Computed values

PBE0-D3(BJ) on r2SCAN+rVV10 geometries gives the reaction Hf-O + H2S → Hf-SH + H-O of one molecule with one Hf-O bond in amorphous HfSiO4 (at one 2 Å bond picked for a low transition state, with the attacked Hf bonded to 6 O, and the leaving O to 1 Si and 1 Hf at an angle of 164° to the bond) (remark: not checked against measurements; a learned potential made the glass; other bonds change too; the search is unsure in glasses with a metal) an energy of the molecule beside the bond before it reacts (relative to the free gas and the empty glass) of -1.11 eV.
rev-vdW-DF2 on r2SCAN+rVV10 geometries gives the reaction Ga-O + H2 → Ga-H + H-O of one molecule with one Ga-O bond in Ga₂O₃ (amorphous) (single reaction site picked for a low TS: breaking bond 1.79 Å, first shell of attacked Ga 4 O, first shell of leaving O 2 Ga, angle at leaving atom 103°) (remark: not checked against measurements; a learned potential made the glass; other bonds change too; the search is unsure in glasses with a metal; includes a lasting rearrangement of the glass) an energy of the molecule beside the bond before it reacts (relative to the free gas and the empty glass) of -0.05 eV.
PBE0-D3(BJ) on r2SCAN+rVV10 geometries gives the reaction Si-H + HBr → Si-Br + H2 of one molecule with one Si-H bond in amorphous Si₅₂N₅₆H₁₆ (a model of Si-rich SiN:H at 13 at.% H concentration) (at a representative 1.48 Å bond, Si site with 1 H, 2 N and 1 Si, departing H bonded to 1 Si) (remark: not checked against measurements; the glass is a bond-switching model; other bonds change too; the molecule is no longer intact at the start) an energy of the molecule beside the bond before it reacts (relative to the free gas and the empty glass) of -0.39 eV.
rev-vdW-DF2 on r2SCAN+rVV10 geometries predicts that the reaction Zn-O + H2 → Zn-H + H-O of one molecule with one Zn-O bond in Zn₂SiO₄ (amorphous) (one Zn–O bond (3.4 Å, chosen for a low saddle-point energy), Zn under attack 3-fold coordinated by O, leaving O shared by 1 Si and 1 Zn at 107° and 120° to the bond) (remark: not checked against measurements; a learned potential made the glass; other bonds change too; the search is unsure in glasses with a metal; counted from a lower form of the glass) has an energy of the molecule beside the bond before it reacts (relative to the free gas and the empty glass) of 0.05 eV.
r2SCAN on r2SCAN+rVV10 geometries gives the reaction Si-C + H2S → Si-SH + H-C of one molecule with one Si-C bond in Si₃₂C₁₆O₄₈H₃₂ supercell representing OSG (SiCOH) with one CH₂ bridge per three oxygen bridges (for one 1.9 Å Si–C bond selected for low product energy, attacked Si coordinated by 1 O and 3 C, leaving C by 2 H and 2 Si, at 108°, 109° and 117° to the breaking bond) (remark: not checked against measurements; the glass is a bond-switching model) an energy of the molecule beside the bond before it reacts (relative to the free gas and the empty glass) of 0.18 eV.
rev-vdW-DF2 on r2SCAN+rVV10 geometries predicts that the reaction Si-O + HBr → Si-Br + H-O of one molecule with one Si-O bond in amorphous Si₃₆F₈O₆₈ representing fluorosilicate glass (SiOF) with 7 at.% F (attack on Si bonded to 4 O, cleaving one 1.63 Å bond to O that bridges 2 Si at 128°, site chosen for low product energy) (remark: not checked against measurements; the glass is a bond-switching model) has an energy of the molecule beside the bond before it reacts (relative to the free gas and the empty glass) of 0.24 eV.
rev-vdW-DF2 on r2SCAN+rVV10 geometries gives the reaction Si-O + HBr → Si-Br + H-O of one molecule with one Si-O bond in BPSG oxide with atomic ratios B/Si = 3/14 and P/Si = 2/14 (simulation cell Si₂₈B₆P₄O₇₅) (one representative site, d(Si–O) = 1.63 Å, ∠Si–O–Si = 141°, attacked Si bound to 4 O, leaving O to 2 Si) (remark: not checked against measurements; the glass is a bond-switching model) an energy of the molecule beside the bond before it reacts (relative to the free gas and the empty glass) of 0.00 eV.
PBE0-D3(BJ) on r2SCAN+rVV10 geometries gives the reaction Si-H + H2 → Si-H + H2 of one molecule with one Si-H bond in hydrogenated a-SiCN containing 21 atom % H (Si₄₆N₃₂C₂₆H₂₈ supercell) (one representative site: d(Si–H) = 1.49 Å, attacked Si neighbors 1 H + 1 N + 2 C, leaving H neighbors 1 Si) (remark: not checked against measurements; the glass is a bond-switching model; this glass's gap and easiest reactions may be those of defects) an energy of the molecule beside the bond before it reacts (relative to the free gas and the empty glass) of 0.06 eV.
rev-vdW-DF2 on r2SCAN+rVV10 geometries gives the reaction Si-CH3 + HBr → Si-Br + CH4 of one molecule with one Si-CH3 bond in organosilicate glass (SiCOH) with one methyl group to each Si (modelled as Si22C22O33H66) (at one 1.84 Å bond picked as typical, with the attacked Si bonded to O at 1.62, O at 1.63, O at 1.63 and C at 1.84 Å, and the leaving C to 3 H and 1 Si at angles of 111°, 111° and 111° to the bond) (remark: not checked against measurements; the glass is a bond-switching model) an energy of the molecule beside the bond before it reacts (relative to the free gas and the empty glass) of -0.11 eV.
PBE0-D3(BJ) on r2SCAN+rVV10 geometries predicts that the reaction Si-O + CH3OH → Si-OCH3 + H-O of one molecule with one Si-O bond in Si₂N₂O (amorphous) (attack at the Si of one SiO1N3 unit, 1.64 Å bond taken as typical, leaving O shared by 2 Si with a bridging angle of 114°) (remark: not checked against measurements; a learned potential made the glass; other bonds change too) has an energy of the molecule beside the bond before it reacts (relative to the free gas and the empty glass) of 1.29 eV.
PBE0-D3(BJ) on r2SCAN+rVV10 geometries predicts that the reaction B-C + CH3OH → B-OCH3 + H-C of one molecule with one B-C bond in amorphous SiBCN with 8% H (modelled as Si28B24N54C8H10) (at one 1.65 Å bond picked for a low transition state, with the attacked B bonded to 2 N and 1 C, and the leaving C to 3 B and 1 Si at angles of 103°, 113° and 117° to the bond) (remark: not checked against measurements; the glass is a bond-switching model; this glass's gap and easiest reactions may be those of defects) has an energy of the molecule beside the bond before it reacts (relative to the free gas and the empty glass) of -0.75 eV.
rev-vdW-DF2 on r2SCAN+rVV10 geometries predicts that the reaction W-O + HF → W-F + H-O of one molecule with one W-O bond in WO₃ (amorphous) (one representative site, d(W–O) = 1.94 Å, ∠W–O–W = 121°, attacked W bound to 6 O, leaving O to 2 W) (remark: not checked against measurements; a learned potential made the glass; its cells are open ones, with large voids; the search is unsure in glasses with a metal) has an energy of the molecule beside the bond before it reacts (relative to the free gas and the empty glass) of -0.28 eV.
r2SCAN+rVV10 predicts that the reaction Si-O + CH3OH → Si-OCH3 + H-O of one molecule with one Si-O bond in phosphosilicate glass with one P to eight Si (modelled as Si32P4O74) (at one 1.62 Å bond picked as typical, with the attacked Si bonded to 4 O, and the leaving O to 2 Si at an angle of 131° to the bond) (remark: not checked against measurements; the glass is a bond-switching model) has an energy of the molecule beside the bond before it reacts (relative to the free gas and the empty glass) of -0.38 eV.
PBE0-D3(BJ) on r2SCAN+rVV10 geometries predicts that the reaction Hf-N + H2 → Hf-H + H-N of one molecule with one Hf-N bond in Hf₂Si₂O₅N₂ (amorphous) (representative scissile bond of 2.41 Å, attacked Hf center bearing 5 O and 3 N, departing N bearing 2 Si and 2 Hf, angled 90°, 97° and 129° from that bond) (remark: not checked against measurements; a learned potential made the glass; the search is unsure in glasses with a metal) has an energy of the molecule beside the bond before it reacts (relative to the free gas and the empty glass) of 0.40 eV.
r2SCAN on r2SCAN+rVV10 geometries predicts that the reaction Ta-N + CH3OH → Ta-OCH3 + H-N of one molecule with one Ta-N bond in Ta₃N₅ (amorphous) (single 2.11 Å bond chosen for low ETS, 6 N around the attacked Ta and 4 Ta around the leaving N, whose other bonds make 95°, 119° and 148° with this one) (remark: not checked against measurements; a learned potential made the glass; other bonds change too; the search is unsure in glasses with a metal) has an energy of the molecule beside the bond before it reacts (relative to the free gas and the empty glass) of 1.12 eV.